First-principles data

Sc<sub>3</sub>Ru<sub>2</sub>PdSn<sub>3</sub> in P-62m by DFT (r2SCAN) -> plasma frequency ω<sub>p</sub> 3.61 eV, √⟨v_F²⟩ 3.63 ×10⁵ m/s, product of resistivity and mean free path 14.7 ×10⁻¹⁶ Ω m², minimum unscreened plasma frequency 2.75 eV, maximum plasma frequency 4.91 eV, ρλ product along the best axis 8.16 ×10⁻¹⁶ Ω m²
ordered RbMg<sub>0.5</sub>Zn<sub>1.5</sub>F<sub>6</sub> in R-3m by DFT (r2SCAN) -> plasma frequency ω<sub>p</sub> 1.25 eV, √⟨v_F²⟩ 1.80 ×10⁵ m/s, product of resistivity and mean free path 62.2 ×10⁻¹⁶ Ω m², minimum unscreened plasma frequency 0.84 eV, maximum plasma frequency 1.41 eV, ρλ product along the best axis 50.5 ×10⁻¹⁶ Ω m²
Cu<sub>2</sub>Au<sub>6</sub>Zn in P4<sub>2</sub>/mnm by DFT (r2SCAN) -> plasma frequency ω<sub>p</sub> 7.11 eV, √⟨v_F²⟩ 10.4 ×10⁵ m/s, product of resistivity and mean free path 10.6 ×10⁻¹⁶ Ω m², minimum unscreened plasma frequency 6.80 eV, maximum plasma frequency 7.68 eV, ρλ product along the best axis 9.33 ×10⁻¹⁶ Ω m²
YFe<sub>2</sub>BC in Cmcm by DFT (r2SCAN) -> plasma frequency ω<sub>p</sub> 2.52 eV, √⟨v_F²⟩ 3.23 ×10⁵ m/s, product of resistivity and mean free path 27.1 ×10⁻¹⁶ Ω m², minimum unscreened plasma frequency 1.36 eV, maximum plasma frequency 2.95 eV, ρλ product along the best axis 20.4 ×10⁻¹⁶ Ω m²
Ti<sub>5</sub>InGa<sub>2</sub> in I4/mcm by DFT (r2SCAN) -> plasma frequency ω<sub>p</sub> 1.86 eV, √⟨v_F²⟩ 2.13 ×10⁵ m/s, product of resistivity and mean free path 32.2 ×10⁻¹⁶ Ω m², minimum unscreened plasma frequency 1.80 eV, maximum plasma frequency 1.90 eV, ρλ product along the best axis 31.7 ×10⁻¹⁶ Ω m²
MoNiRh in Imm2 by DFT (r2SCAN) -> plasma frequency ω<sub>p</sub> 6.00 eV, √⟨v_F²⟩ 5.08 ×10⁵ m/s, product of resistivity and mean free path 7.32 ×10⁻¹⁶ Ω m², minimum unscreened plasma frequency 4.30 eV, maximum plasma frequency 7.58 eV, ρλ product along the best axis 4.57 ×10⁻¹⁶ Ω m²
Sc5HfPt6 in Immm by DFT (r2SCAN) -> plasma frequency ω<sub>p</sub> 6.21 eV, √⟨v_F²⟩ 6.51 ×10⁵ m/s, product of resistivity and mean free path 8.89 ×10⁻¹⁶ Ω m², minimum unscreened plasma frequency 5.73 eV, maximum plasma frequency 6.55 eV, ρλ product along the best axis 8.07 ×10⁻¹⁶ Ω m²
ordered Zr<sub>0.5</sub>Ti<sub>0.5</sub>AuGe<sub>2</sub> in P4mm by DFT (r2SCAN) -> plasma frequency ω<sub>p</sub> 3.84 eV, √⟨v_F²⟩ 4.96 ×10⁵ m/s, product of resistivity and mean free path 17.3 ×10⁻¹⁶ Ω m², minimum unscreened plasma frequency 3.56 eV, maximum plasma frequency 3.97 eV, ρλ product along the best axis 16.7 ×10⁻¹⁶ Ω m²